Formula  Functional  Remark  Thermodynamic threshold energy at 0 K [eV]
the gas-phase dissociative ionization e⁻ + YCl3(NMe3) → YCl2(NMe3)⁺ + Cl + 2 e⁻  PBE0-D3(BJ)//ωB97X-D3(BJ)  not checked against measurements  11.01
the gas-phase ion-pair formation e⁻ + V(O)Et3 → VEt3⁺ (rearranged) + O⁻ + e⁻  r2SCAN-D4//ωB97X-D3(BJ)  not checked against measurements  11.50